Calculated properties

monoclinic TiSi₂O₆ (C2), +1% biaxial strain parallel to (100) / rigid-ion Morse (force field) / energy relative to the unstrained cell 0.456 meV/atom / mean in-plane stress, positive in tension 0.481 GPa
monoclinic CrRe₇Ge₁₄ (Cm) / GGA-PBE / largest spin moment on one atom 1.120 μB
Sn2PtSe6 (P-3m1), -1.2% uniaxial strain along [11-20] / PBE+D3(BJ) / theoretical band gap 0.00 eV
orthorhombic Hg₄SeTe₂S (Aem2), -1.5% biaxial strain parallel to (001) / GGA-PBE / theoretical band gap 0.00 eV
SnSi3Ge4 (Pmm2), +2% biaxial strain in the (001) plane / GGA-PBE / longest distance from Sn to its first shell of neighbours 2.665 Å / strain normal to the (001) plane -1.515 %
Pt3Fe (Pm-3m), on the lattice of Co3Fe / WC / theoretical band gap 0.00 eV
monoclinic PdNi₂ (C2/c), -0.8% biaxial strain parallel to (010) / PET-OMat-S (machine-learned potential) / volume 12.3 Å³/atom
monoclinic SnGe₄Se₅ (Cm), -2% biaxial strain parallel to (001) / MACE-MPA-0 (machine-learned potential) / energy relative to the unstrained cell 3.305 meV/atom / mean in-plane stress, positive in tension -1.023 GPa
monoclinic Mo₄SSe₇ (Pm), ε = +2.4% along [100], all other strain components zero / GFN1-xTB (tight binding) (remark: doubtful: it relaxed to a cell whose proportions differ from the given one's by over 8%) / mean electron effective mass 0.96 m_e
tetragonal Mg₄SSeTe₂ (P4̄2m) / GGA-PBEsol / volume 28.5 Å³/atom
rhombohedral Mg₂SnGeO₆ (R3) / GGA-PBEsol / mean electron effective mass 0.31 m_e
rhombohedral lead(II) titanate (R3m) / GW (G₀W₀@PBE) / theoretical band gap 3.85 eV
orthorhombic HfZr₃Si₄ (Pmma) / MACE-MPA-0 (machine-learned potential) / volume 18.1 Å³/atom
orthorhombic Ta₂TiC₃ (Immm) / GGA-PBE / volume 10.9 Å³/atom
trigonal SnReS₃Se (P3m1) / r²SCAN+D3(BJ) / formation energy -0.24 eV/atom
tetragonal HgClI (P4̄m2) / PET-OMat-S+D3(BJ) (machine-learned potential) / formation energy -0.68 eV/atom